{"compound": "O3 on CH2CHCH2-precovered Ir(111) (2.9 CH2CHCH2/nm²)", "system": "surface cell area 1.03 nm²", "method": "optB88-vdW//rev-vdW-DF2", "remark": "the same calculation in rev-vdW-DF2 missed its lab check on clean surfaces; an adsorbed state may be short-lived; it may split as it lands", "surface binding energy of the adsorbate, Eb (negative if bound) [eV]": -3.01}
{"compound": "ScI3_ad on the Al3Sc(111) facet terminated by both Al and Sc and already bearing I adatoms at an areal density of 5.2 nm⁻²", "system": "surface cell area 1.16 nm²", "method": "r2SCAN+rVV10//rev-vdW-DF2", "remark": "the same calculation in rev-vdW-DF2 missed its lab check on clean surfaces; an adsorbed state may be short-lived", "surface binding energy of the adsorbate, Eb (negative if bound) [eV]": -0.90, "E_ads − E_ads(clean surface), positive if weaker [eV]": 2.81}